MoSi2Ta3 (Fmm2, orthorhombic), (110) surface plane, 6.5 Å film
functional: r2SCAN meta-GGA
average distance from each atom to its closest neighbor: 2.564 angstrom
height difference between the highest and lowest nuclei in the film: 4.887 angstrom
closest atom–atom distance: 2.469 angstrom

PdRh (P3m1, trigonal), (11-20) surface plane, 6.8 Å film
functional: r2SCAN meta-GGA
average distance from each atom to its closest neighbor: 2.611 angstrom
height difference between the highest and lowest nuclei in the film: 5.416 angstrom
closest atom–atom distance: 2.527 angstrom

Ga5Ti4V (P4/mmm, tetragonal), (110) surface plane, 7.7 Å film
functional: r2SCAN meta-GGA
average distance from each atom to its closest neighbor: 2.712 angstrom
height difference between the highest and lowest nuclei in the film: 6.072 angstrom
closest atom–atom distance: 2.574 angstrom

Ga2Mn3Zn2 (C2/m, monoclinic), (100) surface plane, 4.5 Å film
functional: DFT (PBEsol)
average distance from each atom to its closest neighbor: 2.506 angstrom
height difference between the highest and lowest nuclei in the film: 3.535 angstrom
closest atom–atom distance: 2.469 angstrom

Ga12Mn (Im-3, cubic), (001) surface plane, 11.2 Å film
functional: DFT (PBEsol)
average distance from each atom to its closest neighbor: 2.646 angstrom
height difference between the highest and lowest nuclei in the film: 10.13 angstrom
closest atom–atom distance: 2.596 angstrom

NiSi2YZn (I-4m2, tetragonal), (100) surface plane, 3.9 Å film
functional: r2SCAN meta-GGA
average distance from each atom to its closest neighbor: 2.459 angstrom
height difference between the highest and lowest nuclei in the film: 2.929 angstrom
closest atom–atom distance: 2.297 angstrom

GaIn3Se3Te, 2D sheet
functional: r2SCAN meta-GGA
average distance from each atom to its closest neighbor: 2.618 angstrom
thickness excluding van der Waals radii: 5.486 angstrom
unit-cell parameter a: 4.040 angstrom
b-axis lattice constant: 7.005 angstrom
mean separation ⟨d⟩ between selenium and its 3 closest neighbors: 2.624 angstrom
mean separation ⟨d⟩ between tellurium and its 3 closest neighbors: 2.765 angstrom

rubidium tin trichloride (RbSnCl3) (P2_1/m, monoclinic), (100) surface plane, 16.5 Å film
functional: HSE06 hybrid DFT
average distance from each atom to its closest neighbor: 2.669 angstrom
height difference between the highest and lowest nuclei in the film: 15.15 angstrom
closest atom–atom distance: 2.473 angstrom

AuCuPt4 (P4/mmm, tetragonal), (110) surface plane, 7.8 Å film
functional: r2SCAN meta-GGA
average distance from each atom to its closest neighbor: 2.681 angstrom
height difference between the highest and lowest nuclei in the film: 6.242 angstrom
closest atom–atom distance: 2.586 angstrom

MnNiN2 (I-42d), (110) surface, 9.0 Å film
functional: r2SCAN meta-GGA
average distance from each atom to its closest neighbor: 1.771 angstrom
height difference between the highest and lowest nuclei in the film: 7.818 angstrom
closest atom–atom distance: 1.635 angstrom

SbScSe2Te (Cm, monoclinic), 2D sheet, 2 layers
functional: HSE06+D3
average distance from each atom to its closest neighbor: 2.736 angstrom
thickness excluding van der Waals radii: 16.86 angstrom
mean interlayer distance: 9.955 angstrom

BaY2S3 (P-3m1), (10-10) surface, 10.3 Å film
functional: r2SCAN meta-GGA
average distance from each atom to its closest neighbor: 2.724 angstrom
height difference between the highest and lowest nuclei in the film: 9.183 angstrom
closest atom–atom distance: 2.563 angstrom

AlCNNb (P3m1, trigonal), (11-20) surface plane, 9.7 Å film
functional: r2SCAN meta-GGA
average distance from each atom to its closest neighbor: 1.934 angstrom
height difference between the highest and lowest nuclei in the film: 8.342 angstrom
closest atom–atom distance: 1.824 angstrom

InAlS3 (Cmc21), sheet, 3 layers
functional: HSE06+D3
average distance from each atom to its closest neighbor: 2.306 angstrom
thickness excluding van der Waals radii: 26.73 angstrom
mean interlayer distance: 9.802 angstrom

Ni2Te3V (P2_1/m, monoclinic), 2D sheet, 1 layer
functional: r2SCAN+D3(BJ)
average distance from each atom to its closest neighbor: 2.486 angstrom
thickness excluding van der Waals radii: 3.765 angstrom
unit-cell parameter a: 3.613 angstrom
b-axis lattice constant: 10.45 angstrom

Ca3N2 (R-3c), (10-10) surface, 5.3 Å film
functional: r2SCAN meta-GGA
average distance from each atom to its closest neighbor: 2.220 angstrom
height difference between the highest and lowest nuclei in the film: 4.037 angstrom
closest atom–atom distance: 2.118 angstrom

beta-antimony(III,V) oxide (C2/c, monoclinic), (001) surface plane, 3.9 Å film
functional: DFT (PBEsol)
average distance from each atom to its closest neighbor: 1.944 angstrom
height difference between the highest and lowest nuclei in the film: 2.444 angstrom
closest atom–atom distance: 1.902 angstrom

HfPo (P6_3/mmc, hexagonal), (11-20) surface plane, 7.4 Å film
functional: r2SCAN meta-GGA
average distance from each atom to its closest neighbor: 2.873 angstrom
height difference between the highest and lowest nuclei in the film: 6.296 angstrom
closest atom–atom distance: 2.791 angstrom

Ag2S3Sb (Imm2, orthorhombic), (010) surface plane, 11.8 Å film
functional: r2SCAN meta-GGA
average distance from each atom to its closest neighbor: 2.457 angstrom
height difference between the highest and lowest nuclei in the film: 9.923 angstrom
closest atom–atom distance: 2.377 angstrom

Ba6Au2Al (Fmmm), (100) surface, 8.5 Å film
functional: r2SCAN meta-GGA
average distance from each atom to its closest neighbor: 3.387 angstrom
height difference between the highest and lowest nuclei in the film: 5.857 angstrom
closest atom–atom distance: 3.262 angstrom

FeGeNb (Pnma, orthorhombic), (001) surface plane, 10.5 Å film
functional: r2SCAN meta-GGA
average distance from each atom to its closest neighbor: 2.538 angstrom
height difference between the highest and lowest nuclei in the film: 10.05 angstrom
closest atom–atom distance: 2.461 angstrom

cubic magnesium silicide, (311) surface plane, 5.7 Å film
functional: r2SCAN meta-GGA
average distance from each atom to its closest neighbor: 2.526 angstrom
height difference between the highest and lowest nuclei in the film: 4.771 angstrom
closest atom–atom distance: 2.464 angstrom

Pd3Sc2Y (P4/mmm, tetragonal), (110) surface plane, 9.4 Å film
functional: r2SCAN meta-GGA
average distance from each atom to its closest neighbor: 2.749 angstrom
height difference between the highest and lowest nuclei in the film: 7.488 angstrom
closest atom–atom distance: 2.679 angstrom

SnTa2 (I4/mmm, tetragonal), (101) surface plane, 9.8 Å film
functional: r2SCAN meta-GGA
average distance from each atom to its closest neighbor: 2.775 angstrom
height difference between the highest and lowest nuclei in the film: 8.259 angstrom
closest atom–atom distance: 2.680 angstrom